an isolated pair of neutral Li and Kr atoms, lowest electronic state found, relative to the separate atoms | scalar-relativistic LDA (remark: not checked against measurements) | pair potential V(r) at r = 2.4 Å: 0.102 eV | pair potential V(r) at r = 2.6 Å: 0.033 eV | pair potential V(r) at r = 2.8 Å: -0.001 eV | pair potential V(r) at r = 3 Å: -0.020 eV | pair potential V(r) at r = 3.25 Å: -0.034 eV